DFT results

With rVV10, we obtain for a 2D form of RhSbSe4 (space group C2/m) (1 layer) a heat of formation of -0.17 eV atom⁻¹.
With PBEsol+SOC, we obtain for the (0001) surface of TaNb2Co9 (space group R-3m) (6.2 Å film) a magnetic moment of 0.57 μB per atom.
With LDA, we obtain for Co2Cu3Zr3(10-10) (space group P-62m) (11.3 Å film) (remark: doubtful: it includes the strain energy of another functional's geometry) a surface energy σ of 2.44 J/m².
With r2SCAN, we obtain for nickel substituting for palladium (Ni_Pd) in As2PdY (space group C2/m) (1 in 8) (remark: doubtful: the cells may differ in a second way, such as a distortion that only some of them made, so their differences needn't come from the stated change) an a-axis length of 5.754 Å, a unit cell dimension b of 5.758 Å, a length of lattice vector c of 9.921 Å, a mean dopant–neighbour distance over the 8 closest atoms of 2.637 Å and a relative change in volume per atom of -0.269 %.
With HSE06, we obtain for ordered Mg0.2Cd0.8O(110) (space group I4/mmm) (4.6 Å film) an avg. NN distance rNN of 2.213 Å, a geometric slab thickness excluding atomic radii of 2.401 Å and a min. internuclear distance of 2.014 Å.
With PBEsol, we obtain for CuNi2Ti(110) (space group P4/mmm) (6.4 Å film) a surface energy σ of 1.95 J/m².
With PBEsol, we obtain for a neutral Ga vacancy (site 3 of 6) in Ga6NAs4Sb (space group Cm) (36-atom cell, from the pure elements) a defect formation energy of 1.34 eV.
Calculations on ordered Cd0.5Zn0.5O(010) (space group Pna21) (10.3 Å film) with HSE06 yield an avg. NN distance rNN of 1.985 Å, a geometric slab thickness excluding atomic radii of 8.768 Å and a min. internuclear distance of 1.863 Å.
With r2SCAN, we obtain for the (010) surface of Pt5NiGe4 (space group Amm2) (6.9 Å film) an electron work function of 4.90 eV.
With PBEsol, we obtain for CrIr3 (space group P63/mmc) an elastic stiffness coefficient c13 of 196.2 GPa, an elastic stiffness coefficient c33 of 679.6 GPa, an elastic stiffness coefficient c44 of 174.3 GPa, a maximum spin magnetic moment on a single atom of 0.546 Bohr magnetons, a νH of 0.257 and a polycrystalline P-wave velocity of 5.660 km s⁻¹.
Calculations on bromine substituting for tellurium (Br_Te) in GaSiTe4 (space group I-4) (1 in 20) with HSE06 (remark: doubtful: it includes the strain energy of another functional's geometry) yield a substitution energy of -1.18 eV.
Calculations on Al5Fe4Ir(110) (space group P4/mmm) (4.1 Å film) with r2SCAN yield an electron work function of 4.54 eV.